Calculated properties

Calculations on the W–O complex (W_Hf–Oᵢ) in monoclinic hafnium(IV) oxide (charge state 0) with r2SCAN (remark: such values missed their lab check) yield an initial-state O 1s binding-energy shift from the perfect crystal (one atom 3.0 Å from the defect's centre) of 0.25 eV, an initial-state O 1s binding-energy shift from the perfect crystal (one atom 3.1 Å from the defect's centre) of 0.07 eV, an initial-state O 1s binding-energy shift from the perfect crystal (one atom 3.2 Å from the defect's centre, the lower in value of 2 sorts there) of -0.15 eV, an initial-state O 1s binding-energy shift from the perfect crystal (one atom 3.2 Å from the defect's centre, the higher in value of 2 sorts there) of -0.02 eV, an initial-state O 1s binding-energy shift from the perfect crystal (one atom 3.3 Å from the defect's centre) of -0.08 eV and an initial-state O 1s binding-energy shift from the perfect crystal (one atom 3.4 Å from the defect's centre) of -0.15 eV.
With r2SCAN, we obtain for the S–Cu complex (S_O–Cuᵢ) in low quartz (silicon(IV) oxide) (charge state +1) (remark: such values missed their lab check) an initial-state O 1s binding-energy shift from the perfect crystal (one atom 3.3 Å from the defect's centre) of 1.04 eV, an initial-state O 1s binding-energy shift from the perfect crystal (one atom 3.5 Å from the defect's centre) of 0.77 eV, an initial-state O 1s binding-energy shift from the perfect crystal (one atom 3.6 Å from the defect's centre) of 0.86 eV, an initial-state O 1s binding-energy shift from the perfect crystal (one atom 3.7 Å from the defect's centre) of 0.54 eV and an initial-state O 1s binding-energy shift from the perfect crystal (one atom 3.9 Å from the defect's centre) of 0.89 eV.